First-principles data

crystal	symmetry	case	experiment	method	remark	result
alpha-PbO	P4/nmm	Mo substituting for Pb, 1 in 16	undoped PbO (α-PbO litharge, tetragonal, P4/nmm): band gap = 1.92 eV	DFT-LDA	doubtful: the moment doesn't fit the electron count, so bands are partly filled on this k-mesh	computed maximum bandgap in the neighbourhood of the Fermi energy 0.834 eV; computed energy of the lowest unoccupied state relative to the highest occupied state 0.000 eV
CuN3C3H4Cl	P-1	neutral Cu-on-C antisite (site 1 of 3), 24-atom cell	-	HSE06+D3(BJ)	-	computed maximum bandgap in the neighbourhood of the Fermi energy 1.670 eV; computed energy of the lowest unoccupied state relative to the highest occupied state 1.463 eV; M_tot per cell 1 Bohr magnetons; max. atomic spin moment ms 0.487 Bohr magnetons
AgAl3As2Te2	P-4m2	I substituting for Te, 1 in 8	-	HSE06 hybrid DFT	-	computed maximum bandgap in the neighbourhood of the Fermi energy 1.411 eV; computed energy of the lowest unoccupied state relative to the highest occupied state 0.000 eV
SnO	P212121	N substituting for O (site 2 of 2), 1 in 16	undoped SnO (P4/nmm): band gap = 0.7 eV (indirect, optical absorption)	HSE06 hybrid DFT	-	computed maximum bandgap in the neighbourhood of the Fermi energy 0.234 eV; computed energy of the lowest unoccupied state relative to the highest occupied state 0.000 eV